DFT results

GeSi5 (P3m1); GFN1-xTB (tight binding); volume per atom: 22.3 A^3/atom